Crystal & Case & Functional & Remark & ΔE$_{elec}$ of the product complex vs. separated reactants [kJ/mol] \\
\hline
aqueous-phase Si-Si bond-breaking reaction of HF$_2$⁻ with Si(OSiH$_3$)$_3$-SiH$_3$ (a model compound for silicon underneath its native oxide layer) & explicit solvation by 3 further H2O, 1 mol dm⁻³ etchant, by an associative mechanism & ωB97M-V/SMD//B3LYP-D4 & this method missed its lab check & -186.3 \\
aqueous SiH(GeH$_3$)(OH)-GeH$_3$ + F⁻ reaction (Si–Ge cleavage, SiGe cluster model) & explicit solvation by 3 further H2O, 1 mol dm⁻³ etchant, by an associative mechanism & ωB97M-V/SMD//B3LYP-D4 & this method missed its lab check & -109.5 \\